r²SCAN run on Mg10NiRh7Bi2 (I4/mmm), close pair finished: average DOS within approximately ±0.4 eV of the Fermi level = 0.444 states/eV per atom, binding energy Eb of the defect pair (negative for attraction) = 0.044 eV
PBEsol+DMFT run on NbCrN (P4/nmm), (110) surface, 6.4 Å film finished: theoretical band-gap energy = 0.00 eV
GGA-PBEsol run on Br3 Cl3 Rb2 Zr1 (Fmm2) finished: highest Gamma-point phonon wavenumber of the calculated cell = 312.1 cm⁻¹
SevenNet-0 (machine-learned potential) run on Ga6 Hf1 Ti5(001) surface (Immm), 11.9 Å thick film finished: surface formation energy = 1.61 J m-2
r2SCAN+rVV10 run on Co1 Ni2 Si5 V1(100) surface (Imm2), 7.6 Å thick film finished: surface formation energy = 2.02 J m-2
GGA-PBEsol run on Fe2Co4Si3Ge (Pmm2) finished: mean atomic volume = 11.6 Å³ per atom
r²SCAN run on Ge1 La6 Te5 (C2/m), Cl_Te defect (site 3 of 3), 1 out of 15 finished: average DOS within approximately ±0.4 eV of the Fermi level = 0.565 states/eV per atom
r²SCAN run on ScIrSn (P-62m) finished: ΔHf = -0.87 eV per atom
BLYP run on Cu3 Ir1 Mg4 (P4/mmm) finished: average DOS within approximately ±0.4 eV of the Fermi level = 0.370 states/eV per atom
GGA-PBEsol run on Al3 Co2 Fe1(101) surface (P4/mmm), 5.4 Å thick film finished: net magnetic moment μ = 0.48 μB per atom
vdW-DF3-opt1 run on Ag3 In2 La1(10-10) surface (P6_3/mmc), 4.1 Å thick film finished: E_vac − EF = 4.05 eV
HSE run on Al1 In1 Sr1 Te4 (P4/nbm) finished: ΔHf = -0.95 eV per atom
HSE run on L12 Fe3Ga (Pm-3m), Mo_Fe defect, 1 out of 24 finished: average DOS within approximately ±0.4 eV of the Fermi level = 0.401 states/eV per atom, spin polarization near the Fermi level = -37.73 %, net spin magnetisation per cell = 60.48 Bohr magnetons, highest spin magnetic moment among all atomic sites = 2.893 Bohr magnetons
GGA-PBEsol run on NbO (niobium(II) oxide) (Pm-3m), Cl_O defect, 1 out of 12 (remark: doubtful) finished: substitution energy = 5.10 eV
r²SCAN run on GdTaO4 (gadolinium orthotantalate) (P2/c), Te_Ta defect, 1 out of 4 finished: substitution energy = 8.14 eV
GGA-PBEsol run on Be1 Cd1 Se2 (I-42d) finished: ΔHf = -0.66 eV per atom
HSE run on Ag2 Ge1 Hg1 S3 Te1(010) surface (Cm), 8.0 Å thick film finished: ionisation energy = 6.44 eV
r²SCAN run on Ga4 Pt1 Rh1 (P4/mmm), neutral Pt_Rh defect, 48-atom supercell, elemental reference states finished: E_form = -0.46 eV
PET-OMat-S (machine-learned potential) run on Co1 Ni2 (I4_1/amd) finished: stiffness matrix element C44 = 134.7 GPa, polycrystalline Poisson's ratio ν (Hill average) = 0.282, polycrystalline P-wave velocity = 5.914 km/s, aggregate shear-wave velocity VS = 3.258 km/s, elastic Debye temperature θD = 489.0 K
GGA-PBEsol run on Au1 Ba1 Mg1 (P-6m2) finished: average DOS within approximately ±0.4 eV of the Fermi level = 0.714 states/eV per atom
MS0 run on Au1 Sn1(110) surface (Pm-3m), 7.4 Å thick film finished: E_vac − EF = 4.48 eV
r²SCAN run on In2 La6 Sb1(10-10) surface (P-62m), 7.5 Å thick film finished: mean nearest-neighbor separation = 3.262 angstrom, slab thickness d between the centres of the outermost atoms = 5.588 angstrom, shortest interatomic distance = 3.194 angstrom
r²SCAN run on Sr2Ir2Sn (C2/c), (100) surface, 9.9 Å film finished: mean nearest-neighbor separation = 2.749 angstrom, slab thickness d between the centres of the outermost atoms = 8.426 angstrom, shortest interatomic distance = 2.476 angstrom
GGA-PBEsol run on Ga3 Ti2(110) surface (P4/m), 17.6 Å thick film finished: average DOS within approximately ±0.2 eV of the Fermi level = 0.691 states/eV per atom
r²SCAN run on AuCu3 (P63/mmc), Co substituting for Cu, 1 in 18 finished: substitution energy = 0.59 eV
HSE run on Mn1 Ta2 W1(001) surface (Pmma), 8.8 Å thick film finished: theoretical band-gap energy = 0.00 eV
r²SCAN run on CuBS2 (I-42d), Pd substituting for Cu, 1 in 8 finished: net spin magnetisation per cell = 0.998 Bohr magnetons, highest spin magnetic moment among all atomic sites = 0.455 Bohr magnetons
LDA run on C1 Cr1 Mo1 (P3m1), neutral v_Cr defect, 27-atom supercell, elemental reference states (remark: doubtful: it includes the strain energy of another functional's geometry) finished: E_form = 3.06 eV
LDA run on Ag1 Cu2 P1 S4 (Pmn2_1), Pd_Cu defect, 12.5% Pd doping (remark: doubtful) finished: net spin magnetisation per cell = 0.280 Bohr magnetons, highest spin magnetic moment among all atomic sites = 0.116 Bohr magnetons
r2SCAN+D3(BJ) run on ordered TiTe1.5Se1.5 (Pm) finished: mean atomic volume = 24.3 Å³ per atom
GGA-PBEsol run on Ga1 Hf1 V1 (Imma) (remark: doubtful: it relaxed to a cell whose proportions differ from the given one's by over 8%) finished: average DOS within approximately ±0.4 eV of the Fermi level = 0.904 states/eV per atom
GGA-PBEsol run on Ir2 Mg2 Si1 (P4/mbm) finished: bulk modulus B = 146 GPa